Simulation summary

r2SCAN predicts that RuYP [Pnma, no. 62] has an ω_p,min over all directions of 1.91 eV, an ω_p (maximum over directions) of 2.40 eV, a Fermi velocity (RMS average) of 2.74 10⁵ m/s, a ρ × λ of 30.2 10⁻¹⁶ Ω m², a ρλ figure of merit along the optimum axis of 23.9 10⁻¹⁶ Ω m² and a resistivity–mean free path product along the least favorable axis of 35.0 10⁻¹⁶ Ω m².
PBEsol gives Th2AuN2 [I4/mmm, no. 139] an ω_p,min over all directions of 1.26 eV, an ω_p (maximum over directions) of 4.03 eV, a Fermi velocity (RMS average) of 4.98 10⁵ m/s, a ρ × λ of 22.3 10⁻¹⁶ Ω m², a ρλ figure of merit along the optimum axis of 15.6 10⁻¹⁶ Ω m² and a resistivity–mean free path product along the least favorable axis of 146.5 10⁻¹⁶ Ω m².
r2SCAN+rVV10 predicts that Mg2NiPdSb2 [R3m] has an ω_p,min over all directions of 5.17 eV, an ω_p (maximum over directions) of 5.82 eV, a Fermi velocity (RMS average) of 7.31 10⁵ m/s, a ρ × λ of 11.8 10⁻¹⁶ Ω m², a ρλ figure of merit along the optimum axis of 11.1 10⁻¹⁶ Ω m² and a resistivity–mean free path product along the least favorable axis of 13.6 10⁻¹⁶ Ω m².
PBE predicts that Be7PtIr4 [P4/mmm, no. 123] has an ω_p,min over all directions of 2.99 eV, an ω_p (maximum over directions) of 7.39 eV, a Fermi velocity (RMS average) of 7.60 10⁵ m/s, a ρ × λ of 10.1 10⁻¹⁶ Ω m², a ρλ figure of merit along the optimum axis of 7.3 10⁻¹⁶ Ω m² and a resistivity–mean free path product along the least favorable axis of 43.0 10⁻¹⁶ Ω m².
r2SCAN gives SrSiH [Cmcm, no. 63] an ω_p,min over all directions of 2.52 eV, an ω_p (maximum over directions) of 5.02 eV, a Fermi velocity (RMS average) of 6.56 10⁵ m/s, a ρ × λ of 25.2 10⁻¹⁶ Ω m², a ρλ figure of merit along the optimum axis of 13.2 10⁻¹⁶ Ω m² and a resistivity–mean free path product along the least favorable axis of 51.4 10⁻¹⁶ Ω m².
r2SCAN gives Ni11P4 [P1] an ω_p,min over all directions of 1.85 eV, an ω_p (maximum over directions) of 3.21 eV, a ρ × λ of 18.9 10⁻¹⁶ Ω m², a ρλ figure of merit along the optimum axis of 11.7 10⁻¹⁶ Ω m², a resistivity–mean free path product along the least favorable axis of 30.8 10⁻¹⁶ Ω m² and a Fermi velocity (RMS average) of 2.20 10⁵ m/s.
r2SCAN gives AlB2-type YSi2 an ω_p,min over all directions of 5.30 eV, an ω_p (maximum over directions) of 7.82 eV, a Fermi velocity (RMS average) of 7.71 10⁵ m/s, a ρ × λ of 8.1 10⁻¹⁶ Ω m², a ρλ figure of merit along the optimum axis of 6.8 10⁻¹⁶ Ω m² and a resistivity–mean free path product along the least favorable axis of 12.9 10⁻¹⁶ Ω m².
r2SCAN predicts that Hf2CAs [P63/mmc, no. 194] has an ω_p,min over all directions of 2.52 eV, an ω_p (maximum over directions) of 5.22 eV, a Fermi velocity (RMS average) of 5.13 10⁵ m/s, a ρ × λ of 13.1 10⁻¹⁶ Ω m², a ρλ figure of merit along the optimum axis of 9.8 10⁻¹⁶ Ω m² and a resistivity–mean free path product along the least favorable axis of 39.5 10⁻¹⁶ Ω m².
r2SCAN predicts that PtTe [R-3m] has an ω_p,min over all directions of 4.61 eV, an ω_p (maximum over directions) of 6.40 eV, a Fermi velocity (RMS average) of 8.32 10⁵ m/s, a ρ × λ of 12.2 10⁻¹⁶ Ω m², a ρλ figure of merit along the optimum axis of 10.4 10⁻¹⁶ Ω m² and a resistivity–mean free path product along the least favorable axis of 19.1 10⁻¹⁶ Ω m².
r2SCAN gives CsCl-type IrSc an ω_p,min over all directions of 3.65 eV, an ω_p (maximum over directions) of 3.65 eV, a Fermi velocity (RMS average) of 6.91 10⁵ m/s, a ρ × λ of 29.0 10⁻¹⁶ Ω m², a ρλ figure of merit along the optimum axis of 29.0 10⁻¹⁶ Ω m² and a resistivity–mean free path product along the least favorable axis of 29.0 10⁻¹⁶ Ω m².
PBE predicts that Y4ZrGe3 [P-31m] has an ω_p,min over all directions of 1.95 eV, an ω_p (maximum over directions) of 1.97 eV, a Fermi velocity (RMS average) of 2.43 10⁵ m/s, a ρ × λ of 34.0 10⁻¹⁶ Ω m², a ρλ figure of merit along the optimum axis of 33.3 10⁻¹⁶ Ω m² and a resistivity–mean free path product along the least favorable axis of 34.4 10⁻¹⁶ Ω m².
r2SCAN gives YCaSi2 [Amm2, no. 38] an ω_p,min over all directions of 1.45 eV, an ω_p (maximum over directions) of 4.78 eV, a Fermi velocity (RMS average) of 3.98 10⁵ m/s, a ρ × λ of 20.3 10⁻¹⁶ Ω m², a ρλ figure of merit along the optimum axis of 9.7 10⁻¹⁶ Ω m² and a resistivity–mean free path product along the least favorable axis of 80.7 10⁻¹⁶ Ω m².